Computed values

crystal  symmetry  functional  result
AsCePSr  R3m  r²SCAN+rVV10  d_NN(Ce–P) 2.87 angstrom; d_NN(Ce–As) 2.93 angstrom; d_NN(Sr–P) 3.13 angstrom
C8H7BrO2  P21  r²SCAN+rVV10  d_NN(H–O) 0.98 angstrom; d_NN(C–H) 1.08 angstrom; d_NN(C–O) 1.23 angstrom; d_NN(C–C) 1.39 angstrom; d_NN(C–Br) 1.90 angstrom
CuY5  P4/mmm  r²SCAN  d_NN(Y–Cu) 3.02 angstrom; d_NN(Y–Y) 3.34 angstrom
EuKS3Zn  Cmcm  r²SCAN+rVV10  d_NN(Zn–S) 2.30 angstrom; d_NN(Eu–S) 2.78 angstrom; d_NN(K–S) 3.20 angstrom
NaCa2OsO6  P21/c  r²SCAN  d_NN(Os–O) 1.86 angstrom; d_NN(Na–O) 2.26 angstrom; d_NN(Ca–O) 2.30 angstrom
Cu2SSeSr  Cmcm  r²SCAN  d_NN(Cu–S) 2.32 angstrom; d_NN(Cu–Se) 2.59 angstrom; d_NN(Sr–S) 2.90 angstrom
Fr2I5Na3  C2/m  r²SCAN+rVV10  d_NN(Na–I) 3.08 angstrom; d_NN(Fr–I) 3.83 angstrom
Pd4SnY  C2/m  r²SCAN  d_NN(Pd–Sn) 2.79 angstrom; d_NN(Y–Pd) 2.87 angstrom